compound & space group & system & functional & remark & computed band gap (at a rigid opening of 0.25 Å) [eV] & computed band gap (at a rigid opening of 0.45 Å) [eV] & computed band gap (at a rigid opening of 0.58 Å) [eV] & computed band gap (at a rigid opening of 0.65 Å) [eV] & computed band gap (at a rigid opening of 0.9 Å) [eV] & computed band gap (at a rigid opening of 1.4 Å) [eV] \\
\hline
Si & Fd-3m & (100) cleavage through a layer of substitutional Ge on Si sites, 1 Ge per 4 primitive in-plane unit cells (planar density 1.69 × 10¹⁴ cm⁻²), electrically neutral cell, fracture plane between layers initially 1.36 Å apart & DFT (r2SCAN) & on a k-mesh that may miss the band edges & 0.49 & 0.09 & 0.00 & 0.00 & 0.00 & 0.00 \\